Calculated properties

CsCl-type RhAl(110) with one surface Rh vacancy per cell (slab supercell with a 100 Å² surface area per side) was studied in PBEsol + Boltzmann transport (remark: the same calculation in r2SCAN missed its lab check on pure metals; a wider cell would probably scatter more), where its 1 − p, with p the Fuchs specularity parameter (0 for specular reflection) equals 0.253, its one surface's contribution to (ρ − ρ$_0$)d in a thick film, averaged over all current directions equals 7.00 μΩ cm nm, its resistivity increase due to surface scattering times film thickness, per surface, for thick films carrying current along [001] equals 7.10 μΩ cm nm, its resistivity increase due to surface scattering times film thickness, per surface, for thick films carrying current along [1-10] equals 6.84 μΩ cm nm, its σ$_d$ (diffuse scattering, per defect) equals 15.1 Å² and its Δ(ρt) relative to the clean surface, per defect per nm² equals 4.18 μΩ cm nm.